Simulation summary

compound; space group; system; functional; remark; result
clean (110) surface of molybdenum; -; "surface Mo atom (bonded to 10 Mo, and to N of the adsorbate; 0.1 Å above the adsorbate-free surface's top heavy atom; one of 2 alike) beside intact adsorbed N2H4, adsorption density 0.89 nm⁻²"; RPBE ΔSCF on r2SCAN+rVV10 geometries; -; "Mo 3d5/2 XPS peak position on a Fermi-referenced binding-energy scale calibrated with one measured line 227.76 eV; binding energy offset of the molybdenum 3d5/2 photoemission peak from the substrate's own peak -0.14 eV"
F-43m InAs host with germanium incorporated at 3.12% of the arsenic lattice positions (5.6×10²⁰ cm⁻³); -; neutral dopants in a periodic supercell, lattice constants fixed at the undoped r2SCAN+rVV10 values, without SOC; TASK on r2SCAN geometries; not checked against measurements; "Fermi level depth below the valence band maximum (undoped host, rigid-band approximation, same hole concentration) 0.188 eV; rigid-band density of states at the Fermi level of the undoped host at the same hole concentration 4.5e+21 per eV per cm³"
splitting of surface-bound MoO(NH2)Cl into surface-bound MoO(NH2) and one chlorine adatom on the (001) face of beta-Mo2N terminated by molybdenum and nitrogen; -; -; r2SCAN+rVV10//rev-vdW-DF2; the same calculation in rev-vdW-DF2 missed its lab check; energy barrier for the surface reaction from the adsorbed initial state 0.06 eV
isolated slab with 6 metal-atom layers built from bulk ferroelectric Pca21 Hf0.5Zr0.5O2 in the (001) orientation; -; polar axis c, Hf and Zr in alternate planes, 1×2 cell, with 2 × (OH⁻ added on the positive face and H⁺ added on the negative face), doped with 1 Ge for Hf per 53 Å² cell, dopants in the outermost cation layer at the polarization's positive face; r2SCAN+rVV10; not checked against measurements; solution energy (rutile GeO2 consumed, monoclinic HfO2 formed) -0.409 eV per Ge
RuCp2 adsorbed on α-quartz SiO2(0001) with 9.7 geminal silanols per nm²; -; coverage 0.70 per nm², intact; RPA+rSE@PBEsol//r2SCAN+rVV10; not checked against measurements; adsorption energy (negative if bound) -0.51 eV
wurtzite-structure Al0.75Sc0.25N containing 2.08 at.% magnesium and 2.08 at.% zirconium relative to total cations; -; fully relaxed Al34Sc12ZrMgN48 supercell, one special quasi-random structure; r2SCAN meta-GGA; the same calculation in r2SCAN+rVV10 missed its lab check; electromechanical coupling coefficient k_t² 15.2 %
gaseous SnF2Cl2; -; name: dichlorodifluorotin; ωB97M-V//ωB97X-D3(BJ); not checked against measurements; "ionization energy without geometry relaxation 12.74 eV; adiabatic ionization energy 11.97 eV; vertical electron affinity EA_v 1.27 eV; adiabatic electron affinity EA_ad 2.55 eV; vertical electron detachment energy of the anion 3.88 eV"
gaseous IrFCl2⁻; -; doublet, anion of: dichlorofluoroiridium; ωB97M-V//ωB97X-D3(BJ); -; electronic energy difference E(quartet) − E(doublet) 0.15 eV
an adlayer of OH on Al-terminated RuAl(100); -; 1.07 nm² cell; rev-vdW-DF2; "not checked against measurements; the surface itself rearranges"; "adlayer formation energy per adsorbate at 9.3/nm², with gaseous H2O and H2 as reference states -1.40 eV; adlayer formation energy per adsorbate at 11.2/nm², with gaseous H2O and H2 as reference states -1.37 eV; adlayer formation energy per adsorbate at 13.0/nm², with gaseous H2O and H2 as reference states -1.25 eV; adlayer formation energy per adsorbate at 19.5/nm², with gaseous H2O and H2 as reference states -0.85 eV"
gas-phase reaction Rh(allyl)(C2H4)2 + H2 → RhH(C2H4)2 + propene; -; -; transition-state theory on ωB97M-V//PBE0-D3(BJ); "not checked against measurements; the saddle lies below the separated products; oxidative addition wasn't searched"; "log10 of the effective first-order rate constant in s⁻¹ for 100 Pa of coreactant at 200 °C -2.0; log10 of the effective first-order rate constant in s⁻¹ for 100 Pa of coreactant at 300 °C -1.1; log10 of the effective first-order rate constant in s⁻¹ for 100 Pa of coreactant at 400 °C -0.4"
parallel bilayer of HfSe2 midway between AbC AbC and AbC BcA stacking; -; atomic planes listed from the bottom, A/B/C for anions and a/b/c for cations; DFT-LDA; "not checked against measurements; rough, as the gap is nearly or fully closed"; "total energy relative to the AbC AbC-stacked bilayer 39.33 meV per unit cell; interlayer distance between facing atomic planes 3.063 Å"
2H-MoSe2; P63/mmc; C on Se's site; r2SCAN+rVV10; -; "number of singly occupied orbitals in the 0 charge state 0.0; number of singly occupied orbitals in the -1 charge state 1; m_loc(C), q = -1, PAW-sphere projection 0.20 Bohr magnetons"
Ni at the Σ3 (112)[1-10] symmetric tilt grain boundary in fcc Cu; -; substituting on the most open Cu site, one solute atom per 0.63 nm²; r2SCAN meta-GGA; this method missed its lab check; E_seg relative to a substitutional site in bulk Cu (negative if bound) 0.09 eV
amorphous oxide with a metal composition of In:Ga:Zn = 5:1:6; -; O atom (bonded to 1 In and 3 Zn at 1.99 to 2.11 Å), pristine, quenched model 4; LAK on r2SCAN geometries; "such values missed their lab check; a learned potential made the glass"; ¹⁷O QCC (C_Q) -2.25 MHz
regular Si-N bond near the interface of nitrided SiO2 on Si(001); -; 1.5 Å into the amorphous SiO2 from interface 1, total charge 0, reaction: Si-N + HF → Si-F + H-N; RPBE; "one path at one site in one model; may include a change elsewhere in the stack; not checked against measurements"; "energy barrier from the initial state to the transition state 0.56 eV; reverse energy barrier 1.11 eV; ΔE_rxn -0.55 eV"
RhSi(011) surface process Si2H6* + F* → SiH3SiH2* + HF* (terminating layer Si, MnP-type crystal, axis order b < a < c); -; -; harmonic transition-state theory on rev-vdW-DF2; "this method missed its lab check on barriers; an adsorbate has partly split; the barrier may be far too high, as the path may not begin at the reactant's lowest pose; probably too high; only an estimate, as no saddle converged"; lg(k_rev/s⁻¹) at 300 °C, site-normalised, unit coverages 9.6